First-principles data

| Formula | Space group | Case | Method | Remark | Result |
|---|---|---|---|---|---|
| molybdenum vanadium chromium nitride Mo$_2$VCr$_2$N$_5$ | R3m | - | MACE-MPA-0 (machine-learned potential) | doubtful: it relaxed to a cell whose proportions differ from the given one's by over 8% | lowest optical phonon at the zone centre (negative if imaginary) -81.66 cm⁻¹ |
| Ca-Ni-Pb compound Ca$_4$Ni$_4$Pb | C2/m | - | PBEsol+DMFT | - | largest lasting moment of a d shell in the paramagnet 0.097 μB; largest instantaneous moment of a d shell 0.924 μB; mass enhancement of the quasiparticles 1.335 |
| ruthenium palladium nickel silicide RuPd$_3$Ni$_2$Si$_3$ | Amm2 | - | WC | - | calculated band gap 0.00 eV |
| NiAgSn6 | P-3 | - | DFT (PBEsol) | - | formation energy -0.02 eV/atom |
| nickel chromium titanium oxide NiCr$_2$TiO$_6$ | R3 | - | rigid-ion Morse (force field) | - | shear modulus (Hill average) 107.0 GPa; Young's modulus (Hill average) 274.9 GPa; elastic constant C11 368.0 GPa; elastic constant C12 150.1 GPa; elastic constant C13 134.3 GPa; elastic constant C33 340.2 GPa |
| Nb-W-Mo compound NbW$_5$Mo$_2$ | P4$_2$/mmc | - | optB88-vdW | - | calculated band gap 0.00 eV |
| lead niobium sulfide PbNbS$_3$ | Pm$\bar{3}$m | - | rMS-RPBEl | - | volume 22.7 Å³/atom |
| r-BN | - | at 4.5 GPa | r2SCAN meta-GGA | doubtful | hole mass (harmonic mean over directions) 0.904 m_e |
| niobium gallium telluride Nb$_4$GaTe$_8$ | F$\bar{4}$3m | - | r2SCAN meta-GGA | - | formation energy -0.53 eV/atom |
| lead cadmium zinc selenide PbCd$_2$ZnSe$_4$ | P1 | P1 order with 58% unlike pairs | HSE06 hybrid DFT | - | formation energy -0.66 eV/atom |
| ordered Hf$_{0.25}$Ti$_{0.75}$O$_2$ | P422 | - | MACE-MPA-0 (machine-learned potential) | - | volume 10.1 Å³/atom |
| Sr2RuZnO6 | I4/m | - | WC | - | net magnetic moment 0.20 μB/atom |
| Zr-Sn compound Zr$_2$Sn | I4/mcm | - | DFT-LDA | doubtful: it includes the strain energy of another functional's geometry | formation energy -0.49 eV/atom |
| NbSSe$_7$W$_3$ | Cm | - | rev-vdW-DF2 | - | density of states within about 0.4 eV of the Fermi level 0.299 states/eV per atom |
| MnGaAl3 | Imma | +0.75% biaxial strain in the (001) plane | DFT (PBEsol) | - | volume 15.3 Å³/atom |
| Mg$_3$S$_4$SeSr$_3$Te | C2 | - | DSH | - | calculated band gap 3.15 eV |